Simulation summary

According to HSE06, C on Si's site next to S on C's site in 4H-SiC (space group P63mc) (4H polytype, charge +1, spin 1/2, on the hexagonal site of C and the quasi-cubic site of Si, about Cs symmetry, nucleus: C with 3 C at 1.56 to 1.58 Å, part of the defect and with the most spin) has an isotropic ¹³C hyperfine coupling constant of 106 MHz, a b(¹³C) (where A∥ = a + 2b) of 59.9 MHz, a spin density integrated over the atom's Voronoi cell of 0.555 electrons, a PAW-sphere s spin population of the atom of 0.026 electrons and an integrated p spin density inside the atomic PAW sphere of 0.326 electrons.